Computed values

[r2SCAN shifted to the HSE06 gap] RbAcPtO3 in C2/m: refractive index at long wavelengths = 2.13, electronic permittivity = 4.52, refractive index at 589 nm = 2.21, birefringence at long wavelengths = 0.201, birefringence at 589 nm = 0.260, onset of direct absorption at 1 per μm = 3.47 eV
[r2SCAN + spin-orbit coupling] Na2NiTeO6 in P-31c: valence spin splitting = 0.00 meV, valence spin splitting coefficient α = 0.00 eV Å, conduction spin splitting = 0.00 meV, conduction spin splitting coefficient α = 0.00 eV Å
[r²SCAN] YSc3C2S2 in P3m1: nearest neighbours (Sc–C) = 2.36 Å, nearest neighbours (Y–C) = 2.45 Å, nearest neighbours (Sc–S) = 2.67 Å
[r²SCAN] La2Zn5Al3 in Ibam: reflectance (450 nm) = 57 %, reflectance (550 nm) = 55 %, reflectance (633 nm) = 55 %, reflectance (650 nm) = 55 %
[r2SCAN+rVV10] orthorhombic KZr₂Se₆ in Immm: quadrupole coupling size (Zr) = 3.20 MHz, highest NQR line (Zr) = 0.941 MHz
[r²SCAN] Ca2Pd5Zn5 in Pmmm: unscreened plasma energy of free electrons = 4.84 eV, least unscreened plasma energy over polarisations = 3.47 eV, lowest plasmon = 6.46 eV, plasmonic quality −ε1/ε2 at 633 nm = 0.90, sunlight absorbed by an opaque piece = 32 %, daylight through a 10 nm film = 37 %
[HSE] CeDy2TmN4 in P2/m (remark: 4f moments left out): sizes of the largest moments within atomic spheres (Ce) = 0.73 μB
[r²SCAN] orthorhombic LaMgNi₂ in Pnma: nearest neighbours (Ni–Ni) = 2.33 Å, nearest neighbours (Mg–Ni) = 2.62 Å, nearest neighbours (La–Ni) = 2.96 Å
[r²SCAN] rhombohedral Ba₃MoO₆ in R3̄: energy of formation = -2.75 eV/atom
[r²SCAN] triclinic Ca₃AgC in P1̄: field gradient Vzz (Ag) = -4.67 ×10²¹ V/m², field gradient's asymmetry (Ag) = 0.62, field gradient Vzz (C) = -5.94 ×10²¹ V/m², field gradient's asymmetry (C) = 0.07
[r²SCAN] NaLiRuCl6 in P-31c: largest spin moment within a sphere = 1.33 μB
[r2SCAN + spin-orbit coupling] Sr4N2ClF in R-3m: valence spin splitting = 0.00 meV, valence spin splitting coefficient α = 0.00 eV Å, conduction spin splitting = 0.00 meV, conduction spin splitting coefficient α = 0.00 eV Å
[r2SCAN+U+rVV10] NiPuBr6 in C2/m: energy of formation = -1.18 eV/atom
[r²SCAN] rhombohedral CrTi₄Se₈ in R3̄m: nearest neighbours (Ti–Se) = 2.56 Å, nearest neighbours (Cr–Se) = 2.64 Å
[r²SCAN] triclinic Li₂(UO₂)₃(P₂O₇)₂ in P1̄: energy above hull = 0.0 meV/atom, cohesive energy = 5.89 eV/atom, density = 4.72 g/cm³, formation energy with spin-orbit coupling = -2.803 eV/atom
[r2SCAN+U] monoclinic Ba₃U₂O₇ in C2: sizes of spin moments (with spin-orbit coupling, U) = 1.54 μB, net spin moment (with spin-orbit coupling) = 3.79 μB per formula unit
[r²SCAN] tetragonal YGa₆Al in P4/mmm: volume = 18.4 Å³/atom
[r2SCAN+U] trigonal KCdCrF₆ in P3̄1c: net moment = 0.33 μB/atom
[HSE] PbGe(BO3)2 in R-3: computed least direct gap = 6.04 eV, computed band gap with spin-orbit coupling = 5.18 eV, computed least direct gap with spin-orbit coupling = 5.46 eV
[r²SCAN] tetragonal Mg₃InGa₁₂ in P4/mmm: mean Bader charge (Mg) = 1.58 e, mean Bader charge (In) = 0.23 e, mean Bader charge (Ga) = -0.41 e
[r²SCAN] trigonal NaCaNi in P3̄m1: volume = 29.8 Å³/atom
[r²SCAN] α-magnesium pyrovanadate: hole mass (along b) = 5.2 m_e, hole mass (along c) = 6.3 m_e, hole mass (normal to the bc plane) = 9.3 m_e
[r2SCAN+U] orthorhombic CaTi₂O₄ in Pmmn: shear modulus = 64.5 GPa, Young's modulus = 165 GPa, Poisson ratio = 0.28, density = 3.79 g/cm³, hydrostatic bulk modulus = 125 GPa, universal anisotropy index = 0.90
[r²SCAN] monoclinic Ca₈Mg₂Pd in C2/m: colour CIELAB (L*) = 86, colour CIELAB (a*) = -3, colour CIELAB (b*) = 18, colour CIELAB (C*) = 18